Calculated properties

* AlN (space group No. 186), As_N at the (0001) I2 stacking fault, net charge 0 e: r²SCAN Bader charge of As at the site nearest the fault plane -2.29 e, d_min(As–X) at the site nearest the fault plane, X = any neighboring atom 2.23 Å, arsenic Bader net charge away from the fault (bulk-like site) -2.31 e, shortest bond length of As in the bulk-like region away from the fault 2.228 Å, ΔV_rel at a site remote from the fault plane 17.8 Å³
* a Si dangling bond (backed by three C) with Sb in place of the Si near the interface of SiO2 on the polar faces of 4H-SiC, 0.8 Å into the 4H-SiC from interface 1, the Si face, (0001), of 4H-SiC against SiO2: HISS (remark: one site in one model; one charge is only metastable; the same calculation in HSE06 missed its lab check) thermodynamic charge-state transition energy (+2/+1) measured from the valence band top of 4H-SiC -0.29 eV
* transition state of the gas-phase oxidative addition Ru(C2H5)Cp(CO) + Si2H6 → Ru(C2H5)(SiH3)2Cp(CO), singlet pathway: ωB97X-D3(BJ) breaking Si–Si bond length 2.36 Å, MBO(Si–Si) for the bond being broken 0.84, Ru-Si distance (shorter forming bond) 2.75 Å, Ru-Si Mayer bond order (shorter forming bond) 0.29, Ru-Si distance (longer forming bond) 2.89 Å, Ru-Si Mayer bond order (longer forming bond) 0.22
* Si_2O≡Si• defect near the interface of the Al-doped HfO2/SiO2/Si(001) stack, 0.5 Å into the Si from interface 4, the lower (001) face of Si against SiO2, Fermi level at the VBM of Si, against H2 molecules: HISS (remark: one site in one model; not checked against measurements) formation energy relative to the H-passivated site (q = +1) 1.06 eV, formation energy relative to the H-passivated site (q = 0) 1.45 eV, formation energy relative to the H-passivated site (q = -1) 2.94 eV
* gas-phase reaction B(NEt2)3 + HF → BF(NEt2)2 + HNEt2: transition-state theory on CCSD(T)//PBE0-D3(BJ) (remark: not checked against measurements; the barrier from the reactants' complex may be much higher) log10 of the pseudo-first-order rate constant in s⁻¹ at 100 Pa of co-reactant and 200 °C -2.4, log10 of the pseudo-first-order rate constant in s⁻¹ at 100 Pa of co-reactant and 300 °C -1.4, log10 of the pseudo-first-order rate constant in s⁻¹ at 100 Pa of co-reactant and 400 °C -0.7
* Al single atom + V_S(top) + V_S(bottom), nearest pair, in free-standing 1T-ZrS2 monolayer, adsorbed state, relaxed: r2SCAN+rVV10 (remark: the spin state depends on the k-mesh) Hirshfeld spin moment of Al 0.06 μB, M_tot 3 μB
* gas-phase reaction SnMe3(tBu) → SnHMe3 + Me2C=CH2: CCSD(T)//PBE0-D3(BJ) (remark: not checked against measurements) Δ‡H at 298 K (one step) 334.9 kJ/mol
* As substitutional at the S site of freestanding single-layer 1T-PtS2: r2SCAN+rVV10 (remark: a lower bound, as the guest's own compounds aren't counted; not checked against measurements) E^f[D^0] at the Pt-rich limit, with solid As as the As reservoir 0.76 eV, E^f[D^0] at the S-rich limit, with solid As as the As reservoir 1.31 eV